r²SCAN run on yttrium(III) fluoride (space group P6₃/mmc) finished: formation energy = -4.45 eV/atom [experiment: YF3 (Pnma): formation enthalpy = -1718.8 kJ/mol (298 K)]
rMS-RPBEl run on ZrTeSe (space group P-3m1) (remark: doubtful: it includes the strain energy of another functional's geometry) finished: formation energy = -1.11 eV/atom
r²SCAN run on CsRbK₂Ca₄Sb₄ (space group I4mm) finished: formation energy = -0.99 eV/atom
LDA run on AlSiTe₃ (space group C2/m) (remark: doubtful: it includes the strain energy of another functional's geometry) finished: formation energy = -0.25 eV/atom
optB88-vdW run on GaPd₆Te (space group P4/mmm) finished: formation energy = -0.26 eV/atom
r²SCAN run on A15 V₃Ir finished: formation energy = -0.57 eV/atom
r²SCAN run on RbMgBiCl₆ (space group P312) finished: formation energy = -1.75 eV/atom
PBEsol run on LaScP₂ (space group R3̄m) finished: formation energy = -1.50 eV/atom
SCAN run on WTiS₂Se₂ (space group P3m1) (remark: doubtful: it includes the strain energy of another functional's geometry) finished: formation energy = -0.87 eV/atom
PBEsol run on GaAlB2As4 (space group P1) finished: formation energy = 0.02 eV/atom
HSE06 run on KLiZnS₂ (space group I4̄m2) finished: formation energy = -1.24 eV/atom
r2SCAN+rVV10 run on cubic Laves phase lanthanum dialuminide finished: formation energy = -0.55 eV/atom [experiment: formation enthalpy = -36 kcal/mol (298 K)]
LAK run on CdHg3S3Se (space group Amm2) finished: formation energy = -0.27 eV/atom
SevenNet-0 (machine-learned potential) run on Rh₃CuAl₄ (space group P4/mmm) finished: formation energy = -0.90 eV/atom
BEEF-vdW run on PdCo4 (space group I4/m) (remark: doubtful: it includes the strain energy of another functional's geometry) finished: formation energy = 0.10 eV/atom
PBEsol run on NdAuAl (space group P-62m) (remark: doubtful: the run may have ended in a false, metastable or unconverged electronic or spin state) finished: formation energy = -0.72 eV/atom
PBEsol run on LiZrPdGa (space group P4̄3m) finished: formation energy = -0.53 eV/atom
LDA run on C₈H₆CrSe₄ (space group P1̄) (remark: doubtful: it includes the strain energy of another functional's geometry) finished: formation energy = 0.49 eV/atom
optB88-vdW run on Cu₇Ru (space group Fm3̄m) (remark: doubtful: it includes the strain energy of another functional's geometry) finished: formation energy = 0.16 eV/atom
PBEsol run on Sc₄Pt₃Zn (space group P4/mmm) finished: formation energy = -1.02 eV/atom
PBEsol run on HfMgTi₂P₂ (space group I4mm) finished: formation energy = -0.87 eV/atom
PBEsol run on HfAu₈ (space group I4/mmm) finished: formation energy = -0.19 eV/atom
r2SCAN+SOC run on LaOs2Cd2C (space group P4/mmm) finished: formation energy = 0.08 eV/atom
HSE06 run on HgWO4 (space group I41/a) finished: formation energy = -1.47 eV/atom [experiment: HgWO4 (C2/c): formation enthalpy = -937 kJ/mol (298 K)]